Calculated properties

| compound | symmetry | case | functional | remark | result |
|---|---|---|---|---|---|
| SrAl2H2 | #164 | free carriers (electrons) | HSE06 with spin–orbit coupling | - | Seebeck coefficient α for a doping density of 1e+18/cm³ at 900 K -35 uV/K; Seebeck coefficient α for a doping density of 1e+19/cm³ at 900 K -37 uV/K; Seebeck coefficient α for a doping density of 1e+20/cm³ at 900 K -60 uV/K; Seebeck coefficient α for a doping density of 1e+21/cm³ at 900 K -64 uV/K |
| Sr2ScAlS5 | #36 | free carriers (electrons) | HSE06 with spin–orbit coupling | - | Seebeck coefficient α for a doping density of 1e+18/cm³ at 900 K -595 uV/K; Seebeck coefficient α for a doping density of 1e+19/cm³ at 900 K -398 uV/K; Seebeck coefficient α for a doping density of 1e+20/cm³ at 900 K -206 uV/K; Seebeck coefficient α for a doping density of 1e+21/cm³ at 900 K -47 uV/K |
| La3Au3Sb4 | #220 | Au 4f level, reference: gold, in space group 225 | DFT-r2SCAN | - | BE relative to the VBM 84.68 eV; XPS chemical shift 0.68 eV; initial-state component of the XPS chemical shift 0.49 eV; final-state relaxation component of ΔBE 0.19 eV |
| Ag2In2Te3Se | #5 | - | r²SCAN with spin–orbit coupling | The undoped crystal's own electrons and holes change the coefficient by 10 μV/K or more up to 10¹⁸ per cm³ at 600 K and up to 10¹⁹ at 900 K, and the second set's often at heavier doping and lower temperature too. Those values, of which some even have their sign reversed, hang on the gap, and on giving electrons and holes the same relaxation time. r2SCAN usually makes a gap too narrow. HSE06 gives these bands a gap of 0.79 eV | 300 K intrinsic carrier concentration 1.1e+15 per cm³; 600 K intrinsic carrier concentration 1.7e+17 per cm³; 900 K intrinsic carrier concentration 1.3e+18 per cm³ |